amorphous InGaZnO4 of low density (5.53 g/cm³), O atom (bonded to 2 In and 2 Zn; 3.70 Å from the defect) at an O vacancy (charge +2; the missing O was bonded to 1 Ga and 2 Zn; nearest metals Zn at 2.3 Å, Ga at 2.3 Å, Ga at 3.0 Å, Zn at 3.2 Å and Ga at 3.8 Å)
functional: HSE06 on r2SCAN geometries
remark: such values missed their lab check; a learned potential made the glass; includes a lasting rearrangement of the glass
C_Q (e²qQ/h) of ¹⁷O: -2.92 MHz

amorphous In₂O₃, O atom (of a hydroxyl; neighbours In at 2.19 Å (which has 5 O), In at 2.34 Å (6 O), In at 2.37 Å (6 O); H at 0.992 Å; 0.99 Å from the defect) at interstitial H (charge -1; as a hydroxyl; nearest metals In at 2.6 Å, In at 2.7 Å, In at 3.0 Å, In at 3.2 Å and In at 3.2 Å)
functional: r2SCAN meta-GGA
remark: such values missed their lab check; a learned potential made the glass; it may ionize in a larger cell; metals trap two of the electrons, and in HSE06 such forms are almost never as stable as charge +1; includes a lasting rearrangement of the glass; the sign means little, as η is near 1
C_Q (e²qQ/h) of ¹⁷O: -4.65 MHz
asymmetry ηQ of the quadrupole coupling tensor: 0.98

amorphous multicomponent oxide with In, Ga and Zn cations in a mole ratio of 1:3:6, O atom (bonded to 1 In, 1 Ga and 1 Zn; 3.34 Å from the defect) at an O vacancy holding one H (charge -1; as H on metal; the missing O was bonded to 2 Ga and 2 Zn; nearest metals Ga at 1.3 Å, Zn at 1.8 Å, Zn at 2.0 Å, Zn at 3.1 Å and Ga at 3.6 Å)
functional: r2SCAN meta-GGA
remark: such values missed their lab check; a learned potential made the glass; metals trap two of the electrons, and in HSE06 such forms are almost never as stable as charge +1; includes a lasting rearrangement of the glass
C_Q (e²qQ/h) of ¹⁷O: 4.85 MHz
asymmetry ηQ of the quadrupole coupling tensor: 0.32

amorphous multicomponent oxide with In, Ga and Zn cations in a mole ratio of 2:2:1, O atom (bonded to 1 In and 2 Ga; to 2 In and 2 Ga without the defect; 3.44 Å from the defect) at interstitial H (charge -1; as a hydroxyl; nearest metals Ga at 2.3 Å, In at 2.7 Å, Ga at 2.9 Å, In at 2.9 Å and Ga at 2.9 Å)
functional: LAK on r2SCAN geometries
remark: such values missed their lab check; a learned potential made the glass; metals trap two of the electrons, and in HSE06 such forms are almost never as stable as charge +1
C_Q (e²qQ/h) of ¹⁷O: -3.47 MHz